DFT results

1. Mg5STe4 (I-4), temperature: 600, bands: hse06, carriers: electrons, doping: 19: phonons at Γ and the response to a field (r2SCAN+rVV10) static permittivity, as AMSET was given it 7.2, polar phonon's effective energy 39 meV
2. As2Ga4GeSe (I-42m): phonons at Γ and the response to a field (r2SCAN+rVV10) static permittivity, as AMSET was given it 14.4, polar phonon's effective energy 30 meV
3. sulvanite Cu3NbSe4: phonons at Γ and the response to a field (r2SCAN+rVV10) static permittivity, as AMSET was given it 7.5, polar phonon's effective energy 33 meV
4. orthorhombic ZnSnN2 (Pna21): phonons at Γ and the response to a field (r2SCAN+rVV10) static permittivity, as AMSET was given it 12.4, polar phonon's effective energy 74 meV
5. P2Sr3 (I-42d): phonons at Γ and the response to a field (r2SCAN) static permittivity, as AMSET was given it 18.1, polar phonon's effective energy 28 meV
6. AlCuHg2Te4 (I-4), temperature: 300, bands: hse06, carriers: electrons, doping: 19: phonons at Γ and the response to a field (r2SCAN+rVV10) static permittivity, as AMSET was given it 16.9, polar phonon's effective energy 12 meV
7. S4Sn3 (C2/m): phonons at Γ and the response to a field (r2SCAN+rVV10) static permittivity, as AMSET was given it 36.7, polar phonon's effective energy 23 meV
8. BaTe4Y2 (Pnma): phonons at Γ and the response to a field (r2SCAN+rVV10) static permittivity, as AMSET was given it 14.9, polar phonon's effective energy 21 meV